First-principles data

When rhombohedral NaLaNiRuO₆ (R3, #146) (element: Na) is calculated with r2SCAN+U, the average sodium binding energy Eb is 4.25 eV atom⁻¹, the average voltage for full Na extraction is 4.25 V, the volume expansion on Na insertion, relative to the empty host is 2.4 %, the ΔE vs. competing phases (all Na extracted) is 158 meV/atom and the maximum lattice strain upon complete sodium deintercalation is 1.0 %.

When ScC2O4Cl3 (C2/m) is calculated with r2SCAN+rVV10, the formation enthalpy is -1.76 eV atom⁻¹.

We ran DFT-HSE06 on Na5CuO2Se (P4/mmm) and found that its calculated minimum direct band gap is 3.22 eV.

We ran DFT-r2SCAN on orthorhombic SnRuSe (Pmn2₁, #31) and found that its compression modulus is 122 GPa.

When SrCu2Sn2 (I4/mmm) is calculated with DFT-r2SCAN, the D_calc is 6.68 g/cm³, the E_coh is 3.57 eV atom⁻¹ and the DOS(EF) is 0.31 per eV per atom.

We ran r2SCAN+rVV10 on trigonal MgMn₅Te₈ (P-3m1, #164) (remark: the magnetic order is undecided) and found that its maximum atomic magnetic moment μ_max is 4.40 μ_B, its magnetization is 0.15 T and its energy of the lowest non-ferromagnetic order relative to the ferromagnetic state is -94 meV per magnetic atom.

When orthorhombic MnFeGaO₄ (Imma, #74) is calculated with r2SCAN+U, the calculated energy band gap is 1.50 eV.

When trigonal Hf₃Ti₅Al₄ (P-3m1, #164) is calculated with DFT-r2SCAN, the D_calc is 6.91 g/cm³, the E_coh is 5.08 eV atom⁻¹ and the DOS(EF) is 0.91 per eV per atom.

We ran HSE06 with spin-orbit coupling on rhombohedral Li₅ZnSnSb (R3m, #160) and found that its calculated energy band gap is 0.10 eV.

When Cr2O5 (P1) is calculated with r2SCAN+U, the D_calc is 2.64 g/cm³ and the energy relative to competing phases is 169 meV/atom.

We ran DFT-r2SCAN on orthorhombic KBaRh₄As₄ (Cmmm, #65) and found that its net magnetization is 0.00 Bohr magnetons per atom.

We ran r2SCAN+D4 on triclinic W₃O₂Cl₁₄ (P-1, #2) and found that its net magnetization is 0.00 Bohr magnetons per atom.